compound & space group & system & method & remark & ⁴³Ca Fermi contact coupling [MHz] & anisotropic ⁴³Ca hyperfine constant b (A∥ = a + 2b) [MHz] \\
\hline
wurtzite AlN & P6$_{3}$mc & Ca replacing Al next to Ca replacing Al, charge 0, spin 1, about C1 symmetry, nucleus: Ca with 4 N at 2.18 to 2.25 Å, part of the defect, 2.21 Å from the atom with the most spin & HSE06 & the isotropic part lacks core polarization & -8.61 & -4.05 \\
corundum (Al$_{2}$O$_{3}$) & - & La replacing Al next to Ca replacing Al, charge 0, spin 1/2, about C1 symmetry, nucleus: Ca with 6 O at 2.03 to 2.47 Å, part of the defect, 2.47 Å from the atom with the most spin & r2SCAN on HSE06 geometries & the isotropic part lacks core polarization & 3.29 & -0.31 \\